| Formula | Symmetry | System | Functional | Remark | Energy relative to the ferromagnetic start [meV per Mn atom] |
|---|---|---|---|---|---|
| MnSeO4 | Cmcm | spins alternating (001) planes | LDA+U | doubtful: it includes the strain energy of another functional's geometry | -50.03 |